{"compound": "SiO2 (amorphous, densified)", "system": "one H2O molecule, lowest-energy interstitial site of one cell, centre 2.65 Å from the nearest pristine host atom, shortest contact with the host H···O 1.98 Å, static configuration", "method": "r2SCAN+rVV10", "remark": "the glass is a bond-switching model", "net charge of the molecule from Bader analysis [e]": -0.01, "maximum intramolecular bond distance [Å]": 0.971, "maximum displacement magnitude among the glass matrix atoms [Å]": 0.16, "strain energy of the glass network [eV]": 0.14}
{"compound": "amorphous HfO2 surface with an OH density of 6.7 nm⁻²", "system": "reaction C4H7O2* + H* → nPrCOOH at a full inhibitor layer of butanoic acid (bound by nPrCOOH + OH* → C4H7O2* + H2O; 5.0 per nm²), slab cell with a surface area of 1.19 nm²", "method": "transition-state theory on HSE06-D3(BJ)//r2SCAN+rVV10", "remark": "r2SCAN+rVV10 missed its lab check on layers' densities and losses; one patch of a glass that a learned potential made; the loss may only thin the layer", "log10 of the net turnover frequency in s⁻¹ at 150 °C, neglecting competing reactions": -10.9, "log10 of the net turnover frequency in s⁻¹ at 250 °C, neglecting competing reactions": -5.1, "log10 of the net turnover frequency in s⁻¹ at 350 °C, neglecting competing reactions": -1.2, "log10 of the net turnover frequency in s⁻¹ at 450 °C, neglecting competing reactions": 1.6}